Compound	Theory	Remark	Reaction energy without zero-point or thermal corrections [eV]	Free energy of reaction, ΔGr, at 200 °C and a partial pressure of 1 bar for each gas [eV]	Free energy of reaction, ΔGr, at 300 °C and a partial pressure of 1 bar for each gas [eV]	Free energy of reaction, ΔGr, at 400 °C and a partial pressure of 1 bar for each gas [eV]
reaction 5 Ta(CH3)3Cl2(g) + 7/2 H2(g) + 6 NH3(g) → Ta5N6(s) + 15 CH4(g) + 10 HCl(g)	r²SCAN+rVV10//rev-vdW-DF2	this method missed its lab check, putting depositions too far uphill	-13.04	-18.08	-18.99	-19.88
the reaction Ir(CH2CHCHCH2)Cp(g) + 1/2 CH3CH2OH(g) → Ir(s) + CpH(g) + CH2CHCHCH2(g) + 1/2 CH3CHO(g)	r²SCAN+rVV10//rev-vdW-DF2	this method missed its lab check, putting depositions too far uphill	-0.03	-1.03	-1.22	-1.41